First-principles data

Calculations on Ir on Ti's site in amorphous Ti42C17N41 (mean over sites) with RPBE on r2SCAN geometries (remark: not checked against measurements; a learned potential made the glass; some hops differ from the host atom's; sites were chosen for an easy hop of the host's atom) yield a binding energy to a neighbouring Ti vacancy (positive if they attract) of -0.09 eV and an activation energy of the vacancy hop relative to Ti's own (barrier difference less binding) of -0.22 eV.
With rev-vdW-DF2, we obtain for pseudomorphic Ti on Nb(100) (remark: the same calculation in r2SCAN+rVV10 missed its lab check on wetting) an energy per atom to add monolayer 1 from the unstrained bulk metal (negative if it wets) of -0.50 eV, an energy per atom to add monolayer 2 from the unstrained bulk metal of 0.18 eV, an energy per atom to add monolayer 3 from the unstrained bulk metal of 0.08 eV, a change in surface energy from the first monolayer, against the bulk metal of -0.74 J/m², a binding energy per atom of the first monolayer against free atoms (positive if bound) of 5.88 eV and an energy per atom to bury the first monolayer under the substrate's top layer of 0.58 eV.
Calculations on interstitial oxygen in amorphous indium gallium zinc oxide (In:Ga:Zn = 2:1:2) (site geometry at q = 0: peroxide, O(1)–Zn 1.99, 1.99 Å, O(2)–Zn 1.96 Å, O(2)–In 2.24 Å) with r²SCAN (remark: a learned potential made the glass; not checked against measurements, and a related check on crystals missed; a single hole may be bound too weakly; one site in one model; a lower form of another sort isn't counted) yield a transition level below conduction band (0/-1) of 0.01 eV, a transition level below conduction band (-1/-2) of 0.94 eV, a transition level above valence band (0/-1) of 1.25 eV and a transition level above valence band (-1/-2) of 0.31 eV.
With PBEsol + Boltzmann transport with a constant relaxation time, we obtain for Ti2Rh [I4/mmm] (structure optimized with r2SCAN) (remark: the same calculation in r2SCAN missed its lab check on Hall coefficients for a constant mean free path) an ordinary weak-field Hall coefficient at 295 K (negative if electron-like) (field along a) of -0.322 ×10⁻¹⁰ m³/C, an ordinary weak-field Hall coefficient at 295 K (negative if electron-like) (field along c) of 4.22 ×10⁻¹⁰ m³/C and an ordinary weak-field Hall coefficient at 295 K (negative if electron-like) (averaged over directions) of 1.19 ×10⁻¹⁰ m³/C.
With DD-PBE0 on HSE06 geometries, we obtain for Mg on Al's site in wurtzite AlN [P63mc] (charge 0, spin 1/2, about C3v symmetry, nucleus: N with 3 Al at 1.84 to 1.88 Å and 1 Mg at 1.99 Å, 3.33 Å from the atom with the most spin, mean of 3 alike) an isotropic ¹⁴N hyperfine coupling a of 1.36 MHz, an axial ¹⁴N hyperfine coupling b (A∥ = a + 2b) of 2.10 MHz and a net spin on the atom (in its Voronoi cell) of 0.038 electrons.
With r2SCAN+rVV10 with HSE06 band edges, we obtain for a C atom occupying a B lattice site in h-BN (remark: this method missed its lab check) a highest stable charge of 1 e and a lowest stable charge of -1 e.
With r²SCAN, we obtain for (101)-twinned MnP-type NiSi with Ni replaced by Si at the twin boundary (areal solute density 1.98 atoms/nm²) (remark: a lower structure may exist) a shortest Si-Ni distance of 2.29 Å, a shortest Si-Si distance of 2.40 Å, a Bader charge of the Si solute of 0.14 e and an expansion normal to the boundary, relative to the clean one of 0.06 Å.
With r2SCAN+rVV10, we obtain for polar orthorhombic ZrO2 with Si substituting for 6.25% of the cations ((111) film with ε_xx = ε_yy = 0% in the film plane, one Zr30Si2O64 SQS supercell, all polar units switched together via the tetragonal phase) (remark: not checked against measurements; the reversed state isn't stable) a barrier to reach the tetragonal phase of 6.3 meV per formula unit.